Boltzmann equation in r2SCAN+rVV10 predicts that SrCu3Se3 [R-3] (remark: without scattering by electrons; metallic, and in good metals electrons carry most of the heat; the lattice part leaves out scattering by electrons, so may be too high) has a ratio of the best direction's lattice thermal conductivity to the worst's at 300 K by the Boltzmann equation in r2SCAN of 1.22, a lattice thermal conductivity in its worst direction at 300 K by the Boltzmann equation in r2SCAN of 1.03 W/(m K) and a mean lattice thermal conductivity at 300 K by the Boltzmann equation in r2SCAN of 1.18 W/(m K).

Boltzmann equation in r2SCAN gives Cu2CdSnSe3S [Cm] (remark: without scattering by electrons) a ratio of the best direction's lattice thermal conductivity to the worst's at 300 K by the Boltzmann equation in r2SCAN of 1.21, a lattice thermal conductivity in its worst direction at 300 K by the Boltzmann equation in r2SCAN of 4.46 W/(m K) and a mean lattice thermal conductivity at 300 K by the Boltzmann equation in r2SCAN of 4.85 W/(m K).

Boltzmann equation in r2SCAN predicts that ordered Sr0.8Ca0.2O [I4/m] has a ratio of the best direction's lattice thermal conductivity to the worst's at 300 K by the Boltzmann equation in r2SCAN of 1.03, a lattice thermal conductivity in its worst direction at 300 K by the Boltzmann equation in r2SCAN of 6.40 W/(m K), a mean width of the phonons, as a share of their frequency, in r2SCAN at 300 K of 3.6 % and a mean lattice thermal conductivity at 300 K by the Boltzmann equation in r2SCAN of 6.47 W/(m K).

Boltzmann equation in r2SCAN+rVV10 gives Ag2ZnSnTe4 [I-4] a ratio of the best direction's lattice thermal conductivity to the worst's at 300 K by the Boltzmann equation in r2SCAN of 1.04, a lattice thermal conductivity in its worst direction at 300 K by the Boltzmann equation in r2SCAN of 1.41 W/(m K), a mean width of the phonons, as a share of their frequency, in r2SCAN with dispersion forces at 300 K of 4.3 % and a mean lattice thermal conductivity at 300 K by the Boltzmann equation in r2SCAN of 1.46 W/(m K).

Boltzmann equation in r2SCAN predicts that ZnRuO4 [P2/c] (remark: without scattering by spins) has a ratio of the best direction's lattice thermal conductivity to the worst's at 300 K by the Boltzmann equation in r2SCAN of 2.14, a lattice thermal conductivity in its worst direction at 300 K by the Boltzmann equation in r2SCAN of 3.52 W/(m K), a mean lattice thermal conductivity at 300 K by the Boltzmann equation in r2SCAN of 5.11 W/(m K) and a mean lattice thermal conductivity in r2SCAN at 300 K in grains of 50 nm of 3.5 W/(m K).

Boltzmann equation in r2SCAN predicts that La3GaTe2 [Fddd] (remark: without scattering by electrons; metallic, and in good metals electrons carry most of the heat; the lattice part leaves out scattering by electrons, so may be too high) has a ratio of the best direction's lattice thermal conductivity to the worst's at 300 K by the Boltzmann equation in r2SCAN of 1.23, a lattice thermal conductivity in its worst direction at 300 K by the Boltzmann equation in r2SCAN of 7.47 W/(m K) and a mean lattice thermal conductivity in r2SCAN at 300 K of 8.48 W/(m K).

Boltzmann equation in r2SCAN+rVV10 predicts that ordered CdSn0.5Si0.5As2 [I-4] has a ratio of the best direction's lattice thermal conductivity to the worst's at 300 K by the Boltzmann equation in r2SCAN of 1.10, a lattice thermal conductivity in its worst direction at 300 K by the Boltzmann equation in r2SCAN of 5.59 W/(m K), a mean width of the phonons, as a share of their frequency, in r2SCAN with dispersion forces at 300 K of 1.3 % and a mean lattice thermal conductivity at 300 K by the Boltzmann equation in r2SCAN of 5.96 W/(m K).

Boltzmann equation in r2SCAN+rVV10 gives Sr3Se2S [Cc] a ratio of the best direction's lattice thermal conductivity to the worst's at 300 K by the Boltzmann equation in r2SCAN of 1.13, a lattice thermal conductivity in its worst direction at 300 K by the Boltzmann equation in r2SCAN of 2.25 W/(m K), a mean width of the phonons, as a share of their frequency, at 300 K by the Boltzmann equation in r2SCAN of 2.02 %, a mean lattice thermal conductivity at 300 K by the Boltzmann equation in r2SCAN of 2.42 W/(m K) and a mean lattice thermal conductivity in r2SCAN with dispersion forces at 300 K in grains of 20 nm of 1.48 W/(m K).

Boltzmann equation in r2SCAN predicts that Pb3Cu6ZnFe2S12 [I-4] (remark: without scattering by electrons or spins; metallic, and in good metals electrons carry most of the heat; the lattice part leaves out scattering by electrons, so may be too high) has a ratio of the best direction's lattice thermal conductivity to the worst's at 300 K by the Boltzmann equation in r2SCAN of 1.52, a lattice thermal conductivity in its worst direction at 300 K by the Boltzmann equation in r2SCAN of 1.82 W/(m K) and a mean lattice thermal conductivity in r2SCAN at 300 K of 2.45 W/(m K).

Boltzmann equation in r2SCAN+rVV10 predicts that VS3 [P21/m] (remark: without scattering by spins) has a ratio of the best direction's lattice thermal conductivity to the worst's at 300 K by the Boltzmann equation in r2SCAN of 10.54, a lattice thermal conductivity in its worst direction at 300 K by the Boltzmann equation in r2SCAN of 1.25 W/(m K) and a mean lattice thermal conductivity in r2SCAN with dispersion forces at 300 K of 7.9 W/(m K).

Boltzmann equation in r2SCAN predicts that ordered In0.75Al0.25Bi [P-43m] (remark: without scattering by electrons; metallic, and in good metals electrons carry most of the heat; the lattice part leaves out scattering by electrons, so may be too high) has a ratio of the best direction's lattice thermal conductivity to the worst's at 300 K by the Boltzmann equation in r2SCAN of 1.00, a lattice thermal conductivity in its worst direction at 300 K by the Boltzmann equation in r2SCAN of 5.81 W/(m K) and a mean lattice thermal conductivity in r2SCAN at 300 K of 5.81 W/(m K).

Boltzmann equation in r2SCAN gives Tb2PbTe [I41/amd] (remark: without scattering by electrons; metallic, and in good metals electrons carry most of the heat; the lattice part leaves out scattering by electrons, so may be too high) a ratio of the best direction's lattice thermal conductivity to the worst's at 300 K by the Boltzmann equation in r2SCAN of 1.54, a lattice thermal conductivity in r2SCAN at 300 K in the worst direction of 10.16 W/(m K) and a mean lattice thermal conductivity at 300 K by the Boltzmann equation in r2SCAN of 13.80 W/(m K).